* β-Si3N4(0001) with 6.0 NH2 and 6.0 NH per nm², C atom (in C6H16HfN2; bonded to 2 H, N and C; one of 2 alike) of the adsorbed product of the step N-H* + N-Hf(NEtMe)3* → (N)2Hf(NEtMe)2* + HNEtMe (earlier: Hf(NEtMe)4 binds at N-H and loses NEtMe as HNEtMe), coverage 0.67 per nm²: HSE06 ΔSCF on r2SCAN+rVV10 geometries (remark: not checked against measurements; the product may have lower forms) core-level C 1s binding-energy shift (relative to C bonded to 2 H, N and C in gaseous Hf(NEtMe)4) -1.44 eV
* bare TiN(100), C atom (bonded to H, C and N; 3.0 Å above the adsorbate-free surface's top heavy atom) of intact adsorbed imidazole, coverage 0.86 per nm²: r2SCAN ΔSCF on r2SCAN+rVV10 geometries (remark: not checked against measurements; the hole is probably overscreened in this small cell) core-level C 1s binding-energy shift (relative to C bonded to H, C and N in gaseous imidazole, 1.37 and 1.37 Å from its heavy neighbours, after adding the adsorbate-free surface's work function) -1.73 eV, final-state (screening) part of the C 1s shift (relative to C bonded to H, C and N in gaseous imidazole, 1.37 and 1.37 Å from its heavy neighbours, after adding the adsorbate-free surface's work function) -2.92 eV
* clean NiAl(110), C atom (bonded to O and Ni, and to Ni of the surface; one of 2 alike) of intact adsorbed Ni(CO)4, coverage 1.08 per nm²: PBEsol ΔSCF on r2SCAN+rVV10 geometries (remark: not checked against measurements; partly dissociated, with a bond stretched by over 18%; at best metastable, as a reacted form is lower) core-level C 1s binding-energy shift (relative to C bonded to O and Ni in gaseous Ni(CO)4, after adding the adsorbate-free surface's work function) -3.02 eV
* adsorbate-free Ru (0001) facet, C atom (bonded to 2 H and O, and to Ru of the surface) of intact adsorbed HCHO, coverage 0.99 per nm²: r2SCAN ΔSCF on r2SCAN+rVV10 geometries (remark: not checked against measurements) core-level C 1s binding-energy shift (relative to C bonded to 2 H and O in gaseous HCHO, after adding the adsorbate-free surface's work function) -5.42 eV, initial-state part of the C 1s shift (relative to C bonded to 2 H and O in gaseous HCHO, after adding the adsorbate-free surface's work function) -0.80 eV, final-state (screening) part of the C 1s shift (relative to C bonded to 2 H and O in gaseous HCHO, after adding the adsorbate-free surface's work function) -4.62 eV
* bare Si(100) in the p(2×2) buckled-dimer reconstruction, C atom (in C3H9Si; bonded to 3 H and Si; one of 3 alike) of the adsorbed product of the step SiMe3(NMe2) → SiMe3* + NMe2*, coverage 0.85 per nm²: HSE06 ΔSCF on r2SCAN+rVV10 geometries (remark: not checked against measurements; the product may have lower forms) core-level C 1s binding-energy shift (relative to C bonded to 3 H and Si in gaseous SiMe3(NMe2)) -0.48 eV
* HfO2(001) (monoclinic, clean surface), C atom (in C2H6Al; bonded to 3 H and Al) of reacted AlMe3 (split into C2H6Al (on Hf and O) and CH3 (on Hf)), coverage 0.95 per nm²: HSE06 ΔSCF on r2SCAN+rVV10 geometries (remark: not checked against measurements; the surface is metastable, as it has a lower form; other products may be lower) core-level C 1s binding-energy shift (relative to C bonded to 3 H and Al in gaseous AlMe3) -0.50 eV
* adsorbate-free Ir (111) facet, C atom (bonded to 3 H and C; C-C 1.51 Å) of intact adsorbed acetylacetone (enol), coverage 0.98 per nm²: PBEsol ΔSCF on r2SCAN+rVV10 geometries (remark: not checked against measurements) core-level C 1s binding-energy shift (relative to C bonded to 3 H and C in gaseous Hacac, 1.50 Å from its heavy neighbour, after adding the adsorbate-free surface's work function) -1.15 eV
* hydroxylated α-cristobalite SiO2(101) (single silanols, 4.9 OH/nm²), C atom (bonded to 3 H and Al; C-Al 1.94 Å) of intact adsorbed AlMe2Cl, coverage 0.61 per nm²: r2SCAN ΔSCF on r2SCAN+rVV10 geometries (remark: not checked against measurements) core-level C 1s binding-energy shift (relative to C bonded to 3 H and Al in gaseous AlMe2Cl) -1.14 eV, initial-state part of the C 1s shift (relative to C bonded to 3 H and Al in gaseous AlMe2Cl) -0.62 eV, final-state (screening) part of the C 1s shift (relative to C bonded to 3 H and Al in gaseous AlMe2Cl) -0.52 eV
* adsorbate-free W (110) facet, C atom (bonded to H and 2 O, and to W of the surface) of intact adsorbed HCOOH, coverage 0.88 per nm²: RPBE ΔSCF on r2SCAN+rVV10 geometries (remark: not checked against measurements) core-level C 1s binding-energy shift (relative to C bonded to H and 2 O in gaseous HCOOH, after adding the adsorbate-free surface's work function) -4.41 eV
* hydroxylated α-Al2O3(0001) (15.3 bridging OH/nm²), C atom (in C4H12NSi; bonded to 2 H, N and C; one of 2 alike) of the adsorbed product of the step O-H* + SiH2(NEt2)2 → O-SiH2(NEt2)* + HNEt2, coverage 0.73 per nm²: PBEsol ΔSCF on r2SCAN+rVV10 geometries (remark: not checked against measurements; the product may have lower forms) core-level C 1s binding-energy shift (relative to C bonded to 2 H, N and C in gaseous SiH2(NEt2)2) -1.08 eV
* clean GaN(10-10), C atom (in C3H9Si; bonded to 3 H and Si; C-Si 1.91 Å) of the adsorbed product of the step SiMe3(NMe2) → SiMe3* + NMe2*, coverage 1.01 per nm²: HSE06 ΔSCF on r2SCAN+rVV10 geometries (remark: not checked against measurements; the product may have lower forms) core-level C 1s binding-energy shift (relative to C bonded to 3 H and Si in gaseous SiMe3(NMe2)) -0.36 eV
* 4H-SiC, Si-H pair (Si_{C}–H_{i}), 4H polytype, charge -1, on the C site with 4 Si at 1.89 Å, atom: C with 4 Si at 1.86 to 1.89 Å, 2.3 Å from the defect: PBEsol ΔSCF on r2SCAN geometries (remark: such values missed their lab check) core-level C 1s binding-energy shift (relative to the same site in the perfect crystal) -0.84 eV, core-level C 1s binding-energy shift (relative to the mean over C's sites in the perfect crystal) -0.82 eV